* LaInTeO₆ in P-31c, trigonal: DFT (r2SCAN) volume 14.4 Å^3/atom
* K₂PbSnIBrCl₄(1 -1 2) in P-1, triclinic: r²SCAN+rVV10 specific surface energy 0.21 J/m^2
* Mg₂VO₃ in Immm, orthorhombic: r²SCAN+U maximum local magnetic moment 2.18 μ_B, μ_0M_s 0.00 T, ferromagnetic stabilization energy relative to the lowest competing magnetic order -173 meV per magnetic atom
* LiMg₂AlTeSe₃ in R-3m, rhombohedral: r²SCAN+rVV10 volume 23.2 Å^3/atom
* Zn₅In₂Sn₅N₁₂ in Pc, monoclinic: r²SCAN+rVV10 E_f -0.15 eV/atom
* K₂Si₇As₆ in C2/m, monoclinic: r²SCAN+rVV10 E_f -0.27 eV/atom
* Rh₂FeIn(1 1 1) in Fm-3m, cubic: DFT (r2SCAN) specific surface energy 2.00 J/m^2
* Y₂Sc₂C₃ in I2₁3, cubic: hybrid DFT (HSE06) calculated E_gap 1.18 eV
* Ag3SiH2I3 in P21/m: DFT (r2SCAN) E_f -0.14 eV/atom
* FeMoN₂ in P6₃mc, hexagonal: DFT (r2SCAN) modulus of rigidity (G) 114 GPa, Young's modulus of elasticity 302 GPa
* MgZnSiO4 in I212121: DFT (r2SCAN) volume 11.3 Å^3/atom
* 2H-TaS2 in P63/mmc: r²SCAN+D4 mass density 6.85 g/cm^3, E_compound − E_competing phases -15 meV atom⁻¹, DOS(EF) 0.55 per eV per atom; vs lab value: density 6.86 g/cm³ (hexagonal)
* YPd₅Bi₂ in I4/mmm, tetragonal: DFT (r2SCAN) mass density 10.02 g/cm^3, E_compound − E_competing phases 54 meV atom⁻¹, cohesive energy 4.19 eV/atom, DOS(EF) 0.38 per eV per atom
* ordered Na₀.₅Li₀.₅BiSe₂ in R-3m, rhombohedral: r²SCAN+rVV10 volume 25.1 Å^3/atom
* CuNiTe₂ in P-3m1, trigonal: DFT (r2SCAN) E_f -0.07 eV/atom
* Sc4Mg3Si2 in P2/m, (10-2) surface: DFT (r2SCAN) specific surface energy 1.12 J/m^2
* Mg₁₈Ni₈ZnGaSb₈Te₁₂ in Pm, monoclinic: r²SCAN+rVV10 net magnetization 0.00 Bohr magnetons per atom
* NaLi₂As in Fm-3m, cubic: r²SCAN+rVV10 modulus of rigidity (G) 30 GPa, Young's modulus of elasticity 71 GPa
* MnCoSi₂(1 0 1) in P2₁, monoclinic: DFT (r2SCAN) specific surface energy 1.77 J/m^2
* AgZn2AlTe4 in Pmn21: DFT (r2SCAN) bulk elastic modulus 48 GPa
* CeSmN₂ in I4₁/amd, tetragonal: DFT (r2SCAN) bulk elastic modulus 140 GPa
* ordered Ba₀.₅Ca₀.₅Sc₃Au₄Ge₄ in P3, trigonal: DFT (r2SCAN) E_f -0.73 eV/atom
* GeSeS in I2₁2₁2₁, orthorhombic: r²SCAN+rVV10 average surface energy of the equilibrium crystal shape 0.54 J/m^2, relative area of the most exposed facet family in the Wulff construction 53 %, flatness of the Wulff polyhedron 1.09, particle elongation (Gibbs–Wulff construction) 1.03, sphericity (Wulff construction) 0.93, ΔEf (5 nm particle) -0.237 eV/atom
* Y₃Ga₃Ti₂O₁₂ in Ia-3d, cubic: DFT (r2SCAN) volume 11.9 Å^3/atom